Q: What does DD-r2SCAN give for Zn on Si's site next to interstitial Ni in diamond cubic Si (Fd-3m) (in its lowest form at each charge) (remark: the spin is unsure)?
A: The lowest eigenvalue of the elastic dipole tensor in charge state 0 (positive for lattice expansion) is -0.2 eV, the intermediate principal elastic dipole component, charge 0 (sign convention: positive = expansive) is -0.2 eV and the highest principal component of the elastic dipole tensor, P_max (charge state 0, positive for expansion of the host) is 8.8 eV.

Q: What does DFT-r2SCAN give for Re on Zn's site in wurtzite ZnO (P63mc) (in its lowest form at each charge) (remark: not checked against measurements)?
A: The P_min (q = +3, EF at VBM), lowest principal value of the elastic dipole tensor Pij (P > 0 for expansion) is 13.1 eV, the median eigenvalue of Pij for q = +3 and EF = Ev (positive = lattice expansion) is 19.6 eV and the maximum principal elastic dipole, charge +3, EF − E_VBM = 0 (positive for expansion) is 19.6 eV.

Q: What does DFT-HSE06 give for Ge on Zr's site next to Nb on Zr's site in monoclinic ZrO2 (P21/c) (in its lowest form at each charge) (remark: not checked against measurements)?
A: The P_min (q = +1, EF at VBM), lowest principal value of the elastic dipole tensor Pij (P > 0 for expansion) is -20.4 eV, the median eigenvalue of Pij for q = +1 and EF = Ev (positive = lattice expansion) is -12.0 eV and the maximum principal elastic dipole, charge +1, EF − E_VBM = 0 (positive for expansion) is -1.4 eV.

Q: What does DFT-r2SCAN give for Al on Ge's site next to interstitial O in diamond-cubic Ge (Fd-3m) (in its lowest form at each charge)?
A: The P_min (q = -1, EF at VBM), lowest principal value of the elastic dipole tensor Pij (P > 0 for expansion) is 3.7 eV, the median eigenvalue of Pij for q = -1 and EF = Ev (positive = lattice expansion) is 3.7 eV and the maximum principal elastic dipole, charge -1, EF − E_VBM = 0 (positive for expansion) is 13.7 eV.